First-principles data

CaNi2GaSi in I4mm by r²SCAN => bulk resistivity × MFP, c direction 14.09 10⁻¹⁶ Ω m²